DFT results

Compound & Space group & Method & Energy of formation [eV/atom] \\
\hline
Pb2SnSSe2 & P-3m1 & PET-OMat-S (machine-learned potential) & -0.52 \\